Simulation summary

| Formula | Case | Functional | Closest N(ads)–Rh(surf) contact [angstrom] | N–H bond distance in the adsorbate [angstrom] |
|---|---|---|---|---|
| NH on F-precovered Rh(111) (13.9 F/nm²) | supercell area of 1.01 nm² | rev-vdW-DF2 | 1.90 | 1.04 |